DFT results

monoclinic AgBr3Hg (Cc) was studied in r²SCAN+rVV10, where its volumetric mass density equals 6.10 g/cc, its energy above the lowest-energy combination of other phases equals 44 meV/atom and its cohesive energy of the solid equals 2.13 eV per atom.

monoclinic CrF4Zn (P21/c) was studied in r²SCAN+U, where its volumetric mass density equals 4.39 g/cc and its energy above the lowest-energy combination of other phases equals 46 meV/atom.

orthorhombic IrLa2Rh3Si4 (Ibam) was studied in r2SCAN, where its volumetric mass density equals 8.40 g/cc, its energy above the lowest-energy combination of other phases equals 1 meV/atom, its cohesive energy of the solid equals 6.13 eV per atom and its D(EF) equals 0.47 per eV per atom.

AgInCr2Te4 (I-42m) was studied in r²SCAN+rVV10, where its volumetric mass density equals 5.50 g/cc, its energy above the lowest-energy combination of other phases equals 178 meV/atom, its cohesive energy of the solid equals 3.13 eV per atom and its D(EF) equals 0.38 per eV per atom.

TlAgS (P21/m) was studied in r²SCAN+rVV10, where its volumetric mass density equals 7.81 g/cc, its energy above the lowest-energy combination of other phases equals 37 meV/atom and its cohesive energy of the solid equals 3.11 eV per atom.

tetragonal Gd2MgPd2 (P4/mbm) was studied in PBE, where its volumetric mass density equals 7.94 g/cc, its energy above the lowest-energy combination of other phases equals 0 meV/atom, its cohesive energy of the solid equals 4.01 eV per atom and its D(EF) equals 0.79 per eV per atom.

trigonal Ag2Cl8FeLi3 (P-3m1) was studied in r²SCAN+U, where its volumetric mass density equals 3.18 g/cc and its energy above the lowest-energy combination of other phases equals 52 meV/atom.

Within r²SCAN+rVV10, monoclinic Rb3(OH)3·2H2O (Pm) is found to have a volumetric mass density of 3.13 g/cc, an energy above the lowest-energy combination of other phases of 11 meV/atom and a cohesive energy of the solid of 3.55 eV per atom.

Mg7Fe4O8(OH)10 (P-3m1) was studied in r²SCAN+rVV10, where its volumetric mass density equals 3.26 g/cc, its energy above the lowest-energy combination of other phases equals 40 meV/atom and its cohesive energy of the solid equals 4.69 eV per atom.

Within r2SCAN, tetragonal Ba3Nb4O13 (I4/mmm) is found to have a volumetric mass density of 5.84 g/cc, an energy above the lowest-energy combination of other phases of 103 meV/atom and a cohesive energy of the solid of 6.49 eV per atom.

CsCa(OH)3 (P63/m) was studied in r2SCAN, where its volumetric mass density equals 3.40 g/cc, its energy above the lowest-energy combination of other phases equals -9 meV/atom and its cohesive energy of the solid equals 4.08 eV per atom.

Within r²SCAN+rVV10, monoclinic Cu2O3Tc (C2/m) is found to have a volumetric mass density of 6.36 g/cc and a cohesive energy of the solid of 4.91 eV per atom.